First-principles data

crystal; symmetry; functional; result
Cd2Zn3S4Se; R3m; PBEsol; "elastic modulus C13 44.62 GPa; elastic modulus C33 124.5 GPa; elastic modulus C44 20.79 GPa; isotropic Poisson ratio (VRH) 0.337"
hexagonal WMo3S8; #187; PBE+D3(BJ); "elastic modulus C13 10.85 GPa; elastic modulus C33 65.62 GPa; elastic modulus C44 21.22 GPa"
HgZrS3; R-3c; PBEsol; "elastic modulus C13 65.39 GPa; elastic modulus C33 95.26 GPa; elastic modulus C44 27.50 GPa; isotropic Poisson ratio (VRH) 0.362; polycrystalline longitudinal elastic wave velocity vl 4.606 km/s; vt (polycrystal) 2.144 km/s"
HfWC; P3m1; PBE; "elastic modulus C13 133.9 GPa; elastic modulus C33 457.0 GPa; elastic modulus C44 110.2 GPa; isotropic Poisson ratio (VRH) 0.286; polycrystalline longitudinal elastic wave velocity vl 5.193 km/s; vt (polycrystal) 2.844 km/s"
tetragonal NaLiCu2Se2; #99; PBEsol; "elastic modulus C13 27.46 GPa; elastic modulus C33 36.57 GPa; elastic modulus C44 17.34 GPa; isotropic Poisson ratio (VRH) 0.287"
trigonal In2AlP2As; #156; PBE; "elastic modulus C13 32.97 GPa; elastic modulus C33 122.2 GPa; elastic modulus C44 28.22 GPa"
trigonal AlB2P2As; #156; PBE; "elastic modulus C13 45.08 GPa; elastic modulus C33 286.9 GPa; elastic modulus C44 72.80 GPa"
trigonal Sc2InGaO6; #164; PBEsol; "elastic modulus C13 85.68 GPa; elastic modulus C33 264.7 GPa; elastic modulus C44 63.40 GPa; isotropic Poisson ratio (VRH) 0.379; polycrystalline longitudinal elastic wave velocity vl 6.700 km/s; vt (polycrystal) 2.958 km/s"
Ni2AsBi; P-6m2; PBEsol; "elastic modulus C13 107.3 GPa; elastic modulus C33 155.9 GPa; elastic modulus C44 39.71 GPa; isotropic Poisson ratio (VRH) 0.373; polycrystalline longitudinal elastic wave velocity vl 4.107 km/s; vt (polycrystal) 1.847 km/s"
hexagonal Na3Cl2Br; #187; PBE; "elastic modulus C13 9.95 GPa; elastic modulus C33 52.79 GPa; elastic modulus C44 4.21 GPa; isotropic Poisson ratio (VRH) 0.327; polycrystalline longitudinal elastic wave velocity vl 3.692 km/s; vt (polycrystal) 1.874 km/s"
tetragonal YSc3InN5; #107; r²SCAN; "elastic modulus C13 115.9 GPa; elastic modulus C33 353.3 GPa; elastic modulus C44 144.8 GPa"
RuNiAl2; P4/mmm; PBEsol; "elastic modulus C13 126.4 GPa; elastic modulus C33 336.0 GPa; elastic modulus C44 116.2 GPa"